First-principles data

With r²SCAN, we obtain for the (110) surface plane of SrAuAs (strontium gold arsenide) (I4₁md) (4.6 Å thick film) an electron affinity of 3.3 eV.